We ran hybrid DFT (HSE06) on a S–S defect pair (S_O–S_O) in monoclinic HfO₂ (in its lowest form at each charge) (remark: not checked against measurements) and found that its P_min (q = +2, E_F at VBM), lowest principal value of the elastic dipole tensor P_ij (P > 0 for expansion) is 3.8 eV, its middle eigenvalue of the elastic dipole tensor, charge state +2, E_F at the valence band maximum (positive for lattice expansion) is 14.1 eV and its highest principal component of the elastic dipole tensor, P_max (charge state +2, Fermi level at the valence band maximum, positive for expansion of the host) is 33.4 eV.